DFT results

When the aqueous reaction H2O + GeH(OH)2(SiH3) → GeH(OH)3 + SiH4 (undissociated molecules at 1 mol/L in pure water, no explicit solvent) is calculated with LC-ωPBE-D3(BJ)/SMD//B3LYP-D4 (remark: checked against only a few measurements), the Gibbs energy of reaction at 25 °C is -33.9 kJ/mol.
When the formation of SiF3Cl and SiH3(OH) from HCl and SiF3(OSiH3) in aqueous solution (1 M undissociated species in pure water, implicit solvent only) is calculated with PBE0-D3(BJ)/SMD//B3LYP-D4 (remark: checked against only a few measurements), the Gibbs energy of reaction at 25 °C is 29.7 kJ/mol.
We ran ωB97M-V/C-PCM//B3LYP-D4 on the aqueous reaction Si(CH3)3(OSi(OH)3) + H3PO4 → Si(CH3)3(OP(O)(OH)2) + Si(OH)4 (1 M undissociated species in pure water, implicit solvent only) (remark: checked against only a few measurements) and found that its Gibbs energy of reaction at 25 °C is -1.3 kJ/mol.
When the formation of CH3COOH and GeH3(OH) from CH3C(O)OOH and GeH4 in aqueous solution (1 M undissociated species in pure water, implicit solvent only) is calculated with ωB97M-V/C-PCM//B3LYP-D4 (remark: checked against only a few measurements), the Gibbs energy of reaction at 25 °C is -349.6 kJ/mol.
When the formation of SiF3(NH2) and Si(OH)(NH2)3 from Si(NH2)3(NHSiF3) and H2O in aqueous solution (1 M undissociated species in pure water, implicit solvent only) is calculated with ωB97M-V/SMD//B3LYP-D4 (remark: checked against only a few measurements), the Gibbs energy of reaction at 25 °C is -38.8 kJ/mol and the electronic energy of reaction is -18.6 kJ/mol.
We ran ωB97M-V/SMD//B3LYP-D4 on the aqueous reaction H3PO4 + H6O5Si3 (SMILES O[Si]1(O)O[SiH2]O[SiH2]O1) → Si(OH)2(OP(O)(OH)2)(OSiH2OSiH2OH) (1 M undissociated species in pure water, implicit solvent only) (remark: checked against only a few measurements) and found that its Gibbs energy of reaction at 25 °C is 13.6 kJ/mol and its electronic energy of reaction is -41.7 kJ/mol.
When the aqueous-phase reaction between H3PO4 and SiH(OH)2(NHSiH3) giving P(O)(OH)2(OSiH(OH)2) and SiH3(NH2) (1 M undissociated species in pure water, implicit solvent only) is calculated with DLPNO-CCSD(T)/CBS//B3LYP-D4 plus ωB97M-V/SMD solvation (remark: checked against only a few measurements), the Gibbs energy of reaction at 25 °C is -30.7 kJ/mol.
When the aqueous reaction HF + GeH2F(GeH3) → GeHF2(GeH3) + H2 (undissociated molecules at 1 mol/L in pure water, no explicit solvent) is calculated with ωB97M-V/SMD//B3LYP-D4 (remark: checked against only a few measurements; the continuum hydrates HF too weakly), the Gibbs energy of reaction at 25 °C is -44.1 kJ/mol and the electronic energy of reaction is -41.9 kJ/mol.
We ran LC-ωPBE-D3(BJ)/SMD//B3LYP-D4 on the aqueous reaction HOOCCOOH + Sn(OH)3(OGa(OH)2(H2O)) → Sn(OH)3(OC(O)(C(O)(OH))) + Ga(OH)3(H2O) (undissociated molecules at 1 mol/L in pure water, no explicit solvent) (remark: checked against only a few measurements) and found that its Gibbs energy of reaction at 25 °C is -2.7 kJ/mol.
When the formation of SiH3(OH) and SiF2(OH)(OSiH3) from SiF2(OSiH3)2 and H2O in aqueous solution (1 M undissociated species in pure water, implicit solvent only) is calculated with ωB97M-V/SMD//B3LYP-D4 (remark: checked against only a few measurements), the Gibbs energy of reaction at 25 °C is 6.5 kJ/mol and the electronic energy of reaction is 17.1 kJ/mol.
We ran ωB97M-V/C-PCM//B3LYP-D4 on the reaction of Sn(OH)3(OIn(OH)2(H2O)) with H2O in water to yield In(OH)3(H2O) and Sn(OH)4 (1 M undissociated species in pure water, implicit solvent only) (remark: checked against only a few measurements) and found that its Gibbs energy of reaction at 25 °C is 3.3 kJ/mol.
When the aqueous reaction H3PO4 + B(OH)2(OB(OH)2) → P(O)(OH)2(OB(OH)2) + B(OH)3 (undissociated molecules at 1 mol/L in pure water, no explicit solvent) is calculated with PBE0-D3(BJ)/SMD//B3LYP-D4 (remark: checked against only a few measurements), the Gibbs energy of reaction at 25 °C is -1.0 kJ/mol.
We ran LC-ωPBE-D3(BJ)/SMD//B3LYP-D4 on the aqueous reaction H2O2 + SiHF(OH)2 → H2O + SiF(OH)3 (undissociated molecules at 1 mol/L in pure water, no explicit solvent) (remark: checked against only a few measurements) and found that its Gibbs energy of reaction at 25 °C is -444.8 kJ/mol.
When the formation of GeH2F(OH) and SnH4 from HF and GeH2(OH)(SnH3) in aqueous solution (1 M undissociated species in pure water, implicit solvent only) is calculated with DLPNO-CCSD(T)/CBS//B3LYP-D4 plus ωB97M-V/SMD solvation (remark: checked against only a few measurements; the continuum hydrates HF too weakly), the Gibbs energy of reaction at 25 °C is -29.2 kJ/mol.
We ran LC-ωPBE-D3(BJ)/SMD//B3LYP-D4 on SiF(CH3)2(OSiH3)(aq) + H3PO4(aq) → SiF(CH3)2(OP(O)(OH)2)(aq) + SiH3(OH)(aq) (1 M undissociated species in pure water, implicit solvent only) (remark: checked against only a few measurements) and found that its Gibbs energy of reaction at 25 °C is 6.9 kJ/mol.
We ran DLPNO-CCSD(T)/CBS//B3LYP-D4 plus ωB97M-V/SMD solvation on the reaction of Hf(NH2)3(NHHf(NH2)3) with H2O in water to yield Hf(NH2)4 and Hf(OH)(NH2)3 (1 M undissociated species in pure water, implicit solvent only) (remark: checked against only a few measurements) and found that its Gibbs energy of reaction at 25 °C is -71.0 kJ/mol.
We ran ωB97M-V/SMD//B3LYP-D4 on the formation of SiH3(OH) and SiF3(OH) from HF and SiF2(OH)(OSiH3) in aqueous solution (1 M undissociated species in pure water, implicit solvent only) (remark: checked against only a few measurements; the continuum hydrates HF too weakly) and found that its Gibbs energy of reaction at 25 °C is -18.7 kJ/mol and its electronic energy of reaction is -12.4 kJ/mol.
When the aqueous reaction H2O + [In(OH)3(NH2)]⁻ → NH3 + [In(OH)4]⁻ (undissociated molecules at 1 mol/L in pure water, no explicit solvent) is calculated with ωB97M-V/SMD//B3LYP-D4 (remark: checked against only a few measurements), the Gibbs energy of reaction at 25 °C is -46.3 kJ/mol and the electronic energy of reaction is -36.2 kJ/mol.
When the reaction of Si(OH)3(N(SiH3)2) with NH2OH in water to yield Si(OH)3(ONH2) and SiH3(NHSiH3) (1 M undissociated species in pure water, implicit solvent only) is calculated with r2SCAN-D4/SMD//B3LYP-D4 (remark: checked against only a few measurements), the Gibbs energy of reaction at 25 °C is -29.2 kJ/mol.
We ran DLPNO-CCSD(T)/CBS//B3LYP-D4 plus ωB97M-V/SMD solvation on the formation of CH3COOH and Si(OH)(OSiH3)3 from CH3C(O)OOH and SiH(OSiH3)3 in aqueous solution (1 M undissociated species in pure water, implicit solvent only) (remark: checked against only a few measurements) and found that its Gibbs energy of reaction at 25 °C is -455.3 kJ/mol.
When the formation of GeH2F(OH) and SH(GeH3) from HF and S(GeH3)(GeH2OH) in aqueous solution (1 M undissociated species in pure water, implicit solvent only) is calculated with LC-ωPBE-D3(BJ)/SMD//B3LYP-D4 (remark: checked against only a few measurements; the continuum hydrates HF too weakly), the Gibbs energy of reaction at 25 °C is -20.6 kJ/mol.
When the formation of SiF(CH3)3 and H2O from Si(OH)(CH3)3 and HF in aqueous solution (1 M undissociated species in pure water, implicit solvent only) is calculated with ωB97M-V/C-PCM//B3LYP-D4 (remark: checked against only a few measurements), the Gibbs energy of reaction at 25 °C is -41.5 kJ/mol.
When the formation of HBr and SiH3(OH) from H2O and SiH3Br in aqueous solution (1 M undissociated species in pure water, implicit solvent only) is calculated with ωB97M-V/C-PCM//B3LYP-D4 (remark: checked against only a few measurements), the Gibbs energy of reaction at 25 °C is -2.0 kJ/mol.
We ran PBE0-D3(BJ)/SMD//B3LYP-D4 on the aqueous reaction HCl + Ti(OH)3(OHf(OH)3) → HfCl(OH)3 + Ti(OH)4 (undissociated molecules at 1 mol/L in pure water, no explicit solvent) (remark: checked against only a few measurements) and found that its Gibbs energy of reaction at 25 °C is -29.9 kJ/mol.